First-principles data

Crystal & Space group & System & Theory & Remark & Result \\
\hline
hydroxylated α-Al2O3(0001), with 15.3 bridging OH per nm², then modified (OH replaced by Br: 0.7 per nm²) & - & recoil ejection of Br from the surface, kick along the outward normal to the Br atom, which has 1 Br-Al bond to the surface and is outermost, 1.37 nm² cell at 0 K & r²SCAN molecular dynamics & not checked against measurements; it probably comes clear as an ion, and the cost of making it neutral is counted & E_th for recoil ejection 5.47 eV; ratio of the recoil energy threshold to the removal energy with atoms held fixed 1.13 \\
amorphous oxide with a metal composition of In:Ga:Zn = 1:4:1 & - & Ga atom (bonded to 4 O; 2.89 Å from the defect) at an O vacancy holding two H (charge 0; as two H on metals; the missing O was bonded to 1 In, 1 Ga and 1 Zn; nearest metals Ga at 1.7 Å, Zn at 2.1 Å, In at 2.3 Å, Ga at 3.3 Å and Ga at 3.7 Å) & HSE06 on r²SCAN geometries & such values missed their lab check; a learned potential made the glass & ⁷¹Ga C_Q 17.8 MHz \\
HfO2 in the amorphous state & - & reaction Hf-O + H2S → Hf-SH + H-O of one molecule with one Hf-O bond, in the pre-reaction complex at one representative 2.01 Å Hf–O bond, attacked Hf coordinated by 5 O, leaving O by 3 Hf at 104° and 137° to that bond & r²SCAN+rVV10 & a learned potential made the glass; other bonds change too & Bader effective charge of the Hf being attacked 2.56 e; QTAIM charge of the leaving O atom -1.30 e; net Bader charge on the reacting molecule's S 0.06 e; AIM charge on the hydrogen atom being transferred -0.01 e \\
conversion of adsorbed HCOOH to adsorbed HCOO plus adsorbed hydrogen on Ru(10-15) covered beforehand by 2.2 TMM per nm² & - & 1.35 nm² cell, tmm: trimethylenemethane & optB88-vdW//rev-vdW-DF2 & the same calculation in rev-vdW-DF2 missed its lab check on clean surfaces' barriers; the layer has a lower arrangement that the search missed; the barrier may be too high, as the path starts above the reactants' lowest state; counts from the reactant's rearranged layer; the top may be too high, as its layer is in a higher form than the reactant's; the search may have missed a lower arrangement of the layer; any barrier to entering the layer is left out & E_TS − E(gas-phase reactant) -0.64 eV \\
Pd diffusion along the coincidence interface of Cu(111) with β-Si3N4(0001) & - & matched at 9:1 surface cells, rotated by 0°, Si3N4 strained by -0.3% and -0.3% & r2SCAN & this method missed its lab check; an idealized interface & segregation energy relative to the most stable site in bulk Cu (negative = favourable) -0.14 eV \\
CH3N(CH2)CH3* dissociation to CH3N(CH)CH3* + H* on the (110) face of Al-terminated D0₂₃ (ZrAl3-type) ZrAl3 & - & - & harmonic transition-state theory on optB88-vdW//rev-vdW-DF2 & the same calculation in rev-vdW-DF2 missed its lab check on barriers & 200 °C forward rate constant, log10(k/s⁻¹) -0.4; 300 °C forward rate constant, log10(k/s⁻¹) 2.0; 400 °C forward rate constant, log10(k/s⁻¹) 3.6; log10 of the site-normalized backward rate constant in s⁻¹ at unit coverages, 300 °C 7.8 \\
OH-terminated α-cristobalite SiO2(101) with 4.9 single Si-OH groups per nm² & - & band of the torsion of OH bonded to Si (mixed with the bend of OH bonded to Zr; one mode per cell) at the reacting site before the step Zr-O-H* + Hf(NMe2)4 → Zr-O-Hf(NMe2)3* + HNMe2 (earlier: ZrCl4 binds at O-H and loses Cl as HCl, then H2O replaces the grafted group's Cl with OH, releasing HCl (three times)), cell covering 1.6 square nanometres & r²SCAN+rVV10 & not checked against measurements & infrared intensity I_⊥ (per cell, field perpendicular to the surface plane) 0.1 km/mol \\
4-atom Mn cluster on the Ag(111) surface & - & most stable configuration found, no reaction with the surface & r²SCAN+rVV10 & this method missed its lab check & energy gain per atom on clustering of isolated adatoms (positive if clustering is favorable) 0.41 eV; detachment energy of one atom to an isolated adatom 0.61 eV; E_b = (E_slab + n E_atom − E_cluster/slab)/n 2.42 eV; E_frag (2 + 2 atoms, fragments adsorbed) 1.11 eV \\
amorphous In-Ga-Zn oxide (In:Ga:Zn = 10:1:1) & - & In atom (bonded to 6 O at 2.10 to 2.41 Å), defect-free, quenched sample 5 & r2SCAN & such values missed their lab check, which had only other elements; a learned potential made the glass & ¹¹⁵In quadrupolar coupling constant C_Q 228 MHz; quadrupolar asymmetry parameter η_Q 0.31 \\
N diffusion into the Al-terminated Al3Ti(110) surface & - & 5.7 N/nm² adlayer (4/cell), weakest-bound atom, subsurface ≤ 2.15 Å deep → 2.15–5 Å deep, most stable site of each range, rest on the surface & rev-vdW-DF2 + harmonic transition-state theory & not checked against measurements; a lower route may have been missed & log₁₀(k/s⁻¹) at 200 °C 1.6; log₁₀(k/s⁻¹) at 300 °C 3.6; log₁₀(k/s⁻¹) at 400 °C 5.0 \\
MgO & Fm-3m & B on Mg's site next to Na on Mg's site, charge +1, spin 1/2, about C1 symmetry, nucleus: B with 3 O at 1.38 to 1.41 Å and 3 Mg at 2.41 to 2.45 Å, part of the defect, 2.96 Å from the atom with the most spin & HSE06 & in a test radical the isotropic part was over 25% off the all-electron value & ¹¹B Fermi contact term A_iso -0.03 MHz; ¹¹B anisotropic hyperfine constant b (A∥ = a + 2b) 0.82 MHz \\
non-crystalline Ga-Zn oxide of metal composition Ga:Zn = 1:1 & - & O atom (bonded to 2 Ga; to 2 Ga and 1 Zn without the defect; 1.58 Å from the defect) at interstitial H (charge -1; as a hydroxyl; nearest metals Zn at 2.2 Å, Ga at 2.5 Å, Zn at 2.5 Å, Zn at 2.7 Å and Ga at 3.0 Å) & r2SCAN & such values missed their lab check; a learned potential made the glass; metals trap two of the electrons & ¹⁷O NMR quadrupolar coupling parameter C_Q -5.20 MHz; quadrupolar asymmetry parameter η_Q 0.83 \\
one H atom on free-standing monolayer h-BN with a four-atom hole (one N and its three neighbours) whose 6 rim atoms each carry one H & - & - & RPBE-D3(0) on r²SCAN+rVV10 geometries & r2SCAN+rVV10 missed the one such barrier measured; changing places with one of the sheet's atoms may be far easier; partly strain, at r2SCAN+rVV10's lattice constant & ΔE‡ for passage through the sheet (from the landing site) 0.14 eV; TS energy for crossing the sheet (free-atom reference) 0.08 eV; permeation transition-state energy relative to ½ H2 2.37 eV; saddle-point energy for passage through the sheet, relative to the pristine-sheet adatom 0.13 eV \\
inward diffusion of S at the Ti(0001) surface & - & 1.9 S atoms/nm², from its most stable site on the surface to that up to 2.15 Å deep & rev-vdW-DF2 + harmonic transition-state theory & not checked against measurements; magnetic, but relaxed without spin; a whole plane shifted sideways, so it may depend on the slab's size; rough, as the saddle is mainly a motion of other atoms & log₁₀(k/s⁻¹) at 200 °C -4.2; log₁₀(k/s⁻¹) at 300 °C -1.3; log₁₀(k/s⁻¹) at 400 °C 0.7 \\
reaction Rh(hfac)(CO)2* → Rh(hfac)(CO)* + CO* on Rh(111) precovered with 0.6 hfac per nm² & - & 1.57 nm² cell, hfac: hexafluoroacetylacetonate & rev-vdW-DF2 & - & d_TS(Rh-C), breaking bond 2.83 Å; TS imaginary mode frequency with a frozen slab (absolute value) 161 1/cm; Q_ads^TS (Bader, net) -0.69 e; zero-point energy correction to the forward activation energy -0.01 eV \\
F on O's site in amorphous Ga-Zn oxide (Ga:Zn = 2:1) & - & at an O site originally bonded to Ga at 1.81 Å, Ga at 1.88 Å, Zn at 1.99 Å, Fermi level at the conduction band minimum, against ½F2 and ½O2 & HSE06 (relaxed in HSE06) & a learned potential made the glass; not checked against measurements; one site in one model; includes a lasting rearrangement of the glass & defect formation energy, q = +1 0.02 eV \\
GaN(10-10) slab with each top Ga terminated by a single NH2 and each top N by a single H & - & Cl atom (bonded to Mo; Cl-Mo 2.32 Å) of intact adsorbed MoO2Cl2, surface coverage 1.01 nm⁻² & r²SCAN ΔSCF on r²SCAN+rVV10 geometries & its lab check passed, but had no case like this & Cl 2p3/2 binding energy (referenced to the vacuum level of the adsorbate-free surface, calibrated to one measured line) 202.62 eV \\
clean Cu2O(111) slab & - & C atom (bonded to H, 2 C and Ru, and to Cu of the surface; one of 2 alike) of intact adsorbed Ru(EtCp)2, surface coverage 0.81 nm⁻² & HSE06 ΔSCF on r²SCAN+rVV10 geometries & its lab check passed, but had no case like this; another termination may be more stable; the surface is metastable, as it has a lower form & C 1s binding energy (referenced to the vacuum level of the adsorbate-free surface, calibrated to one measured line) 290.33 eV \\
interstitial O in amorphous InGaZnO4 & - & at a site where it rests at charge 0 as a peroxide ion, with O bonded to Ga at 2.00 Å, Zn at 2.28 Å, and O bonded to Ga at 1.93 Å, Zn at 2.14 Å, In at 2.43 Å & r2SCAN & a learned potential made the glass; not checked against measurements, and a related check on crystals missed; a single hole may be bound too weakly; one site in one model & effective correlation energy U 0.02 eV \\
a regular Si-Si bond near the interface of SiO2 on Si(001) (model 2) & - & 1.9 Å into the Si from interface 1, total charge 0, reaction: Si-Si + HF → Si-F + H-Si & r²SCAN + harmonic transition-state theory & one path at one site in one model; an end point may not be fully relaxed; the reactants have a lower arrangement; only H's modes are counted; no tunnelling; not checked against measurements & H/D KIE for the forward step at 125 °C 3.9; H/D KIE for the forward step at 400 °C 2.4 \\
gas-phase dissociation LaCl2(OSiMe3) → LaCl2 + OSiMe3 & - & - & PBE0-D3(BJ)//ωB97X-D3(BJ) & not checked against measurements & BDE(0 K) 5.56 eV \\
O vacancy near the interface between amorphous Al2O3 and bixbyite In2O3(001), Al2O3 on top & - & d = 1.1 Å from interface 2 into a-Al2O3, first shell 3 Al / 1 In & HSE06 & one site in one model; a charge may be bound only by the small cell & net spin polarization N↑ − N↓ in charge state +1 1 μ_B; nearest Al–Al spacing across the vacancy for q = +1 3.22 Å; maximum Hirshfeld spin moment on a single atom (In), charge state +1 0.30 μ_B \\
antiparallel bilayer of GaSe-type AlS on PtS2 with its upper layer shifted 5/6 of the cell's long diagonal from AbC CbbC stacking & - & labels start at the bottom plane, anions in upper case, common lattice imposed by strain, AbC AccA falls at 1/3 & r²SCAN+rVV10 & not checked against measurements & energy relative to AbC AccA stacking 45.44 meV per unit cell; vertical distance between the nearest atomic planes of adjacent layers 3.492 Å; ΔV (top vacuum − bottom vacuum) 98.6 mV \\
bixbyite In2O3 & Ia-3 & As on O's site & DD-RSH-CAM & an unsure finite-size correction; the carriers may be the host's own; a charge may not be stable; the host's gap may be too wide; this method missed its lab check & transition level ε(7+/5+) measured from the VBM 1.49 eV; transition level ε(7+/5+) measured down from the CBM 2.19 eV \\
4H-SiC & P63mc & interstitial C next to interstitial H, net spin 0 μB at charge +1 and 1 μB at charge 0 & DD-r²SCAN & such barriers missed their lab check, and real ones can be far lower & classical e⁻ capture barrier (CCD curve crossing, q_initial = +1) 1.47 eV; Marcus-theory energy barrier to electron capture, initial charge +1 1.39 eV; classical activation energy for hole capture at charge 0, from the CC diagram 0.56 eV; Marcus barrier for hole capture in charge state 0 0.46 eV \\
Ga2O3 in the amorphous state & - & Ga atom (bonded to 5 O; 4.00 Å from the defect) at an O vacancy holding one H (charge -1; as H on metal; the missing O was bonded to 3 Ga; nearest metals Ga at 1.4 Å, Ga at 1.5 Å, Ga at 2.6 Å, Ga at 2.8 Å and Ga at 3.4 Å) & r2SCAN & such values missed their lab check; a learned potential made the glass; the structure isn't a minimum in HSE06; metals trap two of the electrons & ⁷¹Ga C_Q -16.5 MHz; quadrupolar asymmetry parameter η_Q 0.15 \\
unmodified NiAl (110) surface & - & ordered monolayer of the phosphonic acid C10H6F17O3P (R-PO(OH)2 → RPO3* + H2, R = 1H,1H,2H,2H-perfluorodecyl), 1-molecule cell, 2.89 molecules/nm² & r²SCAN+rVV10 on rev-vdW-DF2 geometries & not checked against measurements & grafting energy per molecule from the vapour onto the ungrafted surface (favourable when negative) -3.02 eV; substrate work function before coating 4.88 eV \\
amorphous oxide with a metal composition of In:Ga:Zn = 1:1:2 & - & O atom (bonded to 2 In and 2 Zn at 1.96 to 2.54 Å), melt-quench model no. 7, without defects & HSE06 on r²SCAN geometries & such values missed their lab check; a learned potential made the glass & ¹⁷O NMR quadrupolar coupling parameter C_Q 2.01 MHz \\
rutile (TiO2) & - & substitutional nickel impurity at the titanium site (NiTi), net spin moment: 1 μB for charge +1, 0 μB for charge 0 & DD-r²SCAN & one charge is never the lowest (negative U); the spin is unsure; the same atoms are lower as another defect; depends on the cell's size; the host also self-traps holes; such values missed their lab check & vertical absorption energy for exciting a valence band electron to the defect at charge +1 1.52 eV \\
amorphous oxide with a metal composition of In:Ga:Zn = 4:1:1 & - & In atom (bonded to 6 O at 2.12 to 2.28 Å) (the lower in coupling of 2 such), melt-quench model no. 6, without defects & r2SCAN & such values missed their lab check, which had only other elements; a learned potential made the glass & ¹¹⁵In quadrupolar coupling constant C_Q 145 MHz; quadrupolar asymmetry parameter η_Q 0.44 \\
O on C's site near the interface of nitrided SiO2 on the polar faces of 4H-SiC & - & 3.3 Å into the 4H-SiC from interface 1, the Si face, (0001), of 4H-SiC against nitrided SiO2 & r2SCAN & one site in one model; shallow levels aren't counted & stable charge state in the p-type limit (E_F at the top of the 4H-SiC valence band) 2 e; stable charge state at the CBM of 4H-SiC 0.00 e \\
amorphous oxide with a metal composition of In:Ga:Zn = 2:1:3 & - & O atom (bonded to 4 Zn; 3.03 Å from the defect) at interstitial H (charge -1; as a hydroxyl; nearest metals Zn at 2.4 Å, Zn at 2.5 Å, Ga at 2.5 Å, In at 2.8 Å and Ga at 3.0 Å) & r2SCAN & such values missed their lab check; a learned potential made the glass; metals trap two of the electrons, and in HSE06 such forms are almost never as stable as charge +1; includes a lasting rearrangement of the glass & ¹⁷O NMR quadrupolar coupling parameter C_Q 1.73 MHz; quadrupolar asymmetry parameter η_Q 0.68 \\